Calculated properties

| Compound | Symmetry | System | Method | Remark | Result |
|---|---|---|---|---|---|
| La2PdSi3 | Pmm2 | - | HSE06 | - | lowest optical phonon at the zone centre (negative if imaginary) 90.51 cm⁻¹ |
| Zr3FeO | Pm-3m | - | PBEsol | not the ground state | lowest optical phonon at the zone centre (negative if imaginary) 105.5 cm⁻¹ |
| Ti3Rh2CoAl3 | P-62m | - | HSE06 | - | lowest optical phonon at the zone centre (negative if imaginary) 122.9 cm⁻¹ |
| Sr2CdO3 | I4/mmm | P = 16 GPa | r2SCAN | - | lowest optical phonon at the zone centre (negative if imaginary) 96.72 cm⁻¹; mean electronic relative permittivity 4.188; long-wavelength refractive index (mean over directions) 2.046; birefringence (extraordinary less ordinary index) 0.003 |